Calculated properties

1. BeSe in P63/mmc, at 8 GPa: LDA electron band mass 0.44 mₑ
2. C12H8AgN5O3 in C2, no. 5: rVV10 (remark: doubtful) electron band mass 2.65 mₑ
3. H3Se2 in P1, at 1 GPa: rev-vdW-DF2 electron band mass 0.38 mₑ
4. C4H4TlI3N2 in P-1, at 2 GPa: r2SCAN+D3(BJ) (remark: doubtful) electron band mass 1.12 mₑ
5. rhombohedral Cd<sub>6</sub>ZnS<sub>2</sub>Se<sub>5</sub> in R3m, #160, ε<sub>biax</sub> = -3.6% in the (0001) plane: PBEsol electron band mass 0.06 mₑ
6. orthorhombic In<sub>3</sub>Ga<sub>5</sub>P<sub>5</sub>As<sub>3</sub> in Pmm2, #25: MVS electron band mass 0.31 mₑ
7. InGaO3 in P61, -3% uniaxial strain along [0001]: PBEsol electron band mass 0.32 mₑ
8. rhombohedral PbTl<sub>2</sub>Se<sub>2</sub>O<sub>8</sub> in R-3m, #166: MS0 electron band mass 0.60 mₑ
9. orthorhombic Ba<sub>4</sub>BiI<sub>5</sub> in Immm, #71: WC (remark: doubtful: the differences between the cells may be largely numerical noise or rounding) electron band mass 0.36 mₑ
10. tetragonal BaSrCa<sub>2</sub>As<sub>2</sub>O in I4mm, #107: r2SCAN electron band mass 0.26 mₑ
11. trigonal AgScSe<sub>2</sub> in P3m1, #156: r2SCAN electron band mass 0.89 mₑ
12. rhombohedral Cd<sub>2</sub>HfTiO<sub>6</sub> in R3, #146, +1.5% axial strain in the [0001] direction: r2SCAN electron band mass 0.89 mₑ
13. CdHgZn6Te8 in Cm, +1.5% uniaxial strain along [010]: PBEsol electron band mass 0.06 mₑ
14. tetragonal Cs<sub>2</sub>HfClBr<sub>5</sub> in I4mm, #107, in the Cs<sub>2</sub>TiClBr<sub>5</sub> lattice: r2SCAN (remark: doubtful) electron band mass 1.49 mₑ
15. GaAl3P4 in Amm2: r2SCAN (remark: doubtful) electron band mass 0.39 mₑ
16. monoclinic AgSbS<sub>16</sub>F<sub>6</sub> in C2/c, #15, external pressure of 1 GPa: rVV10 (remark: doubtful: two programs disagree under rVV10) electron band mass 2.97 mₑ
17. tetragonal YScCu<sub>2</sub>O<sub>2</sub>Se<sub>2</sub> in P4mm, #99: SCAN+rVV10 electron band mass 2.05 mₑ
18. Li3AgCl4 in R3m: WC electron band mass 0.61 mₑ
19. tetragonal Pb<sub>4</sub>MgSeTe<sub>4</sub> in I4/mmm, #139: PBEsol electron band mass 0.16 mₑ
20. monoclinic ZrMnO<sub>4</sub> in P2<sub>1</sub>/c, #14: r2SCAN (remark: doubtful) electron band mass 0.66 mₑ
21. KTlO in C2/m: mBJ electron band mass 0.49 mₑ
22. triclinic C<sub>16</sub>H<sub>4</sub>F<sub>10</sub>N<sub>4</sub> in P-1, #2, external pressure of 4 GPa: rVV10 electron band mass 2.26 mₑ
23. monoclinic C<sub>3</sub>Cl<sub>3</sub>BrN<sub>2</sub>S<sub>3</sub> in P2<sub>1</sub>/m, #11: HSE06+D3(BJ) electron band mass 4.02 mₑ
24. HgTl2PbBr4 in C2/m, -1.5% biaxial strain in the (100) plane: rev-vdW-DF2 electron band mass 0.32 mₑ